According to hybrid DFT (HSE06), Cs1 N4 Nb2 Rb1 (F-43m, No. 216) has a ρ of 4.428 g/cc, a mean distance to the closest neighbouring atom of 2.351 Å, a lattice constant a of 8.838 Å and a mean Nb–neighbor distance (4 nearest neighbors) of 1.914 Å.

At the DFT (r2SCAN) level, Nb7 Rh6(10-11) (R-3m, No. 166) (8.9 Å film) shows a mean distance to the closest neighbouring atom of 2.619 Å, a slab thickness between the outermost nuclei of 8.133 Å and a shortest interatomic distance d_min of 2.549 Å.

According to hybrid DFT (HSE06), ThAu2In (Fm-3m) (remark: doubtful: it includes the strain energy of another functional's geometry) has an E_form of -0.69 eV per atom.

According to hybrid DFT (HSE06), Sn2 Te5 (C2/m, No. 12) has a calculated minimum direct band gap of 0.938 eV.